Task: estimate the PET-OMat-S (machine-learned potential) result for Ca2Mg2CdCuS6 in P31m (remark: doubtful: the cell and its end members may not have kept one structure).
Answer: enthalpy of mixing ΔH_mix from the P-62m end members CaMgCuS₃ and CaMgCdS₃ 0.818 meV per atom